Calculated properties

## Hf2Te2HF3 [Fmmm]
PET-MAD-S 1.6 (machine-learned potential) results
formation energy: -2.01 eV per atom

## cristobalite-type germanium oxide [P41212]
revPBE+D3(BJ) results
remark: doubtful: it includes the strain energy of another functional's geometry
formation energy: -1.55 eV per atom
lab value: GeO2 (phase not stated): formation enthalpy -580 kJ/mol, or -2 eV/atom (298 K)

## Ga3As2Sb [Imm2]
PBE+D3(BJ) results
remark: doubtful: it includes the strain energy of another functional's geometry
formation energy: -0.21 eV per atom

## La3SiI5 [P-1]
PET-MAD-S 1.6 (machine-learned potential) results
formation energy: -1.63 eV per atom

## ordered PbSe0.2Te0.8 [C2/m]
PBE results
formation energy: -0.44 eV per atom

## ordered Hf0.5Ti0.5C [R-3m]
LDA results
formation energy: -0.94 eV per atom

## Ti5NbN6 [C2/m]
r2SCAN results
remark: doubtful: it includes the strain energy of another functional's geometry
formation energy: -1.81 eV per atom

## PtCuAl4 [I422]
PET-MAD-S 1.6 (machine-learned potential) results
formation energy: -0.47 eV per atom